Computed values

When La<sub>2</sub>Fe<sub>2</sub>O<sub>3</sub>S<sub>2</sub> [No. 139] is calculated with r2SCAN and HSE06, the ε<sub>∞</sub> is 5.56, the ionic permittivity is 19.4, the RI is 2.36, the double refraction is 0.132, the below-gap reflectance is 0.163 and the electronic dipole polarizability is 21.0 Å³ per formula unit.
We ran r2SCAN+U on Li2VSiO5 [P4/nmm] and found that its maximum phonon frequency is 1064 cm⁻¹, its highest LO phonon frequency at Γ is 1056 cm⁻¹, its arithmetic mean of the phonon frequencies is 451 cm⁻¹, its Debye temp. (from avg. phonon frequency) is 865 K, its largest phonon band gap is 192 cm⁻¹ and its zero-point energy is 83.8 meV atom⁻¹.
We ran r2SCAN on Sr<sub>5</sub>Cu<sub>2</sub>O<sub>8</sub> [No. 139] and found that its highest LO frequency of the IR-active modes is 605 cm⁻¹.
When holes in calciotantite (CaTa<sub>4</sub>O<sub>11</sub>) is calculated with r2SCAN with spin–orbit coupling, the thermopower at 900 K for a doping level of 1e+18 cm⁻³ is 797 μV K⁻¹, the thermopower at 900 K for a doping level of 1e+19 cm⁻³ is 599 μV K⁻¹, the thermopower at 900 K for a doping level of 1e+20 cm⁻³ is 402 μV K⁻¹ and the thermopower at 900 K for a doping level of 1e+21 cm⁻³ is 216 μV K⁻¹.